Within AM05, Sn2Si3Ge3C2 (P3m1, #156) (remark: doubtful: it includes the strain energy of another functional's geometry) is found to have a ΔE_mix vs. P3m1 Sn2Si3C5 and P3m1 Sn2Si3Ge5 of 260.6 meV per atom.